DFT results

crystal	case	theory	remark	result
H_fcc/Ru(0001) at θ_H = 1	surface Ru atom (bonded to H and 12 Ru; 2.1 Å below the adsorbate-free surface's top heavy atom; one of 3 alike) beside intact adsorbed SiH2(NEt2)2, coverage 0.63 per nm²	r²SCAN ΔSCF on r²SCAN+rVV10 geometries	its lab check passed, but had no case like this; at best metastable, as a reacted form is lower	binding energy of the Ru 3d5/2 photoemission line (zero at the Fermi level, calibrated using one measured line) 280.03 eV; Ru 3d5/2 chemical shift referenced to the substrate's own Ru 3d5/2 line 0.04 eV; Ru 3d5/2 BE shift from the substrate line (initial-state part only) 0.07 eV; relaxation contribution to the Ru 3d5/2 chemical shift with respect to the substrate peak -0.03 eV
bare RuAl(110)	surface Ru atom (bonded to H, 6 Al and 4 Ru; level with the adsorbate-free surface's top heavy atom) beside intact adsorbed (2,4-dimethylpentadienyl)(ethylcyclopentadienyl)ruthenium, coverage 1.00 per nm²	r²SCAN ΔSCF on r²SCAN+rVV10 geometries	its lab check passed, but had no case like this; partly dissociated, with a bond stretched by over 18%; its calibration, in a metal, may not carry over	binding energy of the Ru 3d5/2 photoemission line (zero at the Fermi level, calibrated using one measured line) 278.46 eV
OH-terminated α-cristobalite SiO$_{2}$(101) bearing 4.9 single Si–OH groups per square nanometer	Ru atom (in HORu; bonded to O, and to 2 O of the surface) of the adsorbed product of the step O-Ru(EtCp)* + H2O + H2O → O-Ru(OH)* + EtCpH + H2O (earlier: Ru(EtCp)(dmpd) binds at O-H and loses dmpd as Hdmpd; dmpd = 2,4-dimethylpentadienyl), coverage 0.61 per nm²	HSE06 ΔSCF on r²SCAN+rVV10 geometries	its lab check passed, but had no case like this; its calibration, in a metal, may not carry over; the product may have lower forms; less sure, as electrons probably drifted into a level that the hole pulls down; about the mean of a spin-split line; functionals disagree widely; less sure for a transition metal in a compound	E$_{B}$(Ru 3d5/2) (adsorbate-free surface E$_{vac}$ = 0, calibrated to one experimental line) 289.43 eV